compound & space group & case & method & remark & result \\
\hline
ScSbSe2Te & #8 & - & rVV10 & - & E_form -0.9 eV per atom \\
PtAgO2 & C2/m & - & r2SCAN & - & theoretical largest gap near EF 0.277 eV; theoretical highest occupied to lowest unoccupied eigenvalue gap 0.277 eV \\
Ti8Nb & #139 & - & r2SCAN & - & volume per atom 17 Å³/atom \\
Ti8PdSi2Sb4 & C2 & - & r2SCAN+D3(BJ)-ATM & - & density of states N(E) averaged over approximately EF ± 0.4 eV 0.824 states/eV per atom \\
IrSnTe4 & #12 & (010) facet, 4.1 Å film & PBEsol & - & surface energy per unit area 0.5 J/m^2 \\
BeGeAs2 & #122 & (110) facet, 15.3 Å film & PBEsol & - & VBM depth below vacuum 5.0 eV \\
Mg2SiO4 & #70 & indium replacing silicon (InSi), 1 in 4 & r2SCAN & - & net spin magnetization integrated over the cell 1 Bohr magnetons; maximum local spin moment 0.140 Bohr magnetons \\
Cu2ZnSnO4 & #25 & - & r2SCAN+D3(BJ) & - & a 5.426 angstrom; cell length b 10.90 angstrom; unit cell dimension c 4.077 angstrom \\
Cu3TaS3Te & #160 & cobalt replacing copper (CoCu), 1 in 12 & r2SCAN+rVV10 & - & theoretical largest gap near EF 1.360 eV; theoretical highest occupied to lowest unoccupied eigenvalue gap 1.360 eV \\
ilmenite-type CaSnO3 & - & (11-20) facet, 5.5 Å film & HSE06 & - & surface energy per unit area 1.1 J/m^2 \\
NaGaGeS4 & #82 & iron replacing germanium (FeGe), 1 in 4 & WC & - & net spin magnetization integrated over the cell 4 Bohr magnetons; maximum local spin moment 2.816 Bohr magnetons \\
W2SeTe3 & #8 & freestanding sheet, 3 layers & HSEsol & doubtful & VBM depth below vacuum 4.5 eV \\
VCoPtPd & #119 & rhodium replacing cobalt (Rh(Co)), 1 in 8 & BEEF-vdW & doubtful & density of states N(E) averaged over approximately EF ± 0.4 eV 1.029 states/eV per atom; spin polarization P close to the Fermi level -44.73 %; net spin magnetization integrated over the cell 3.327 Bohr magnetons; maximum local spin moment 1.425 Bohr magnetons \\
Ta2WMo2 & Fmm2 & neutral Mo vacancy (8-fold site), 35-atom cell & PBEsol & - & density of states N(E) averaged over approximately EF ± 0.4 eV 0.692 states/eV per atom \\
Ce2GeBr2 & #164 & - & r2SCAN+D3(BJ) & doubtful: the cell isn't fully relaxed & volume per atom 31 Å³/atom \\
VPt2Pd6 & Fmmm & neutral Pd vacancy (next to 8 Pd, 2 Pt and 2 V), 27-atom cell & BEEF-vdW & - & density of states N(E) averaged over approximately EF ± 0.4 eV 1.028 states/eV per atom \\
SrCa2Au3 & P4/mmm & (101) surface, 13.8 Å film & MS-B86bl & - & density of states N(E) averaged over approximately EF ± 0.2 eV 0.653 states/eV per atom \\
Zn2SnPbAs2Sb2 & #5 & - & r2SCAN & - & density of states N(E) averaged over approximately EF ± 0.4 eV 0.103 states/eV per atom; ZnSnAsSb–ZnPbAsSb mixing energy (I212121 endmembers as reference) 0.679 meV/atom \\
Au3Ag2In & P2/m & - & HSE06 & - & density of states N(E) averaged over approximately EF ± 0.4 eV 0.250 states/eV per atom \\
La2AgCu & #31 & (100) facet, 7.0 Å film & r2SCAN+SOC & doubtful: it includes the strain energy of another functional's geometry & surface energy per unit area 0.9 J/m^2 \\
AgCdAlTe3 & #8 & cobalt replacing aluminum (CoAl), 1 in 6 & r2SCAN+rVV10 & doubtful: the moment doesn't fit the electron count, so bands are partly filled on this k-mesh & net spin magnetization integrated over the cell 3.029 Bohr magnetons; maximum local spin moment 2.329 Bohr magnetons \\
Pt3Pd2Cu & #164 & (10-10) facet, 7.1 Å film & LDA & - & density of states N(E) averaged over approximately EF ± 0.2 eV 1.561 states/eV per atom \\
BaSr3Ni2H8 & #38 & - & r2SCAN & doubtful: the gap is so narrow that the bands may be inverted & average electron effective mass 0.27 m₀ \\
ScAgHfS4 & #74 & - & PBEsol & - & average electron effective mass 0.23 m₀ \\
CaZnGa3 & #107 & (100) facet, 4.1 Å film & PBEsol & - & density of states N(E) averaged over approximately EF ± 0.2 eV 0.507 states/eV per atom \\
MgCd3HgTe5 & #8 & (010) facet, 4.6 Å film & rMS-RPBEl & - & VBM depth below vacuum 5.3 eV \\
Cd2ZnSSe2 & #156 & - & PBEsol & - & E_form -0.6 eV per atom \\
TiNbGe & #189 & - & HSE06 & - & theoretical VBM–CBM gap 0.0 eV \\
ScAl5N6 & #115 & neutral scandium vacancy (VSc), 48-atom cell & DD-RSH-CAM & - & theoretical largest gap near EF 1.263 eV; theoretical highest occupied to lowest unoccupied eigenvalue gap 0.000 eV; net spin magnetization integrated over the cell 1 Bohr magnetons; maximum local spin moment 0.170 Bohr magnetons \\
CaCoSi & P4/nmm & (100) surface, 9.7 Å film & PBEsol & - & density of states N(E) averaged over approximately EF ± 0.2 eV 0.792 states/eV per atom \\
AlTe & - & sheet & WC & - & theoretical VBM–CBM gap 1.9 eV \\
Sc4SbTe3 & #12 & - & HSE06 & - & density of states N(E) averaged over approximately EF ± 0.4 eV 0.525 states/eV per atom \\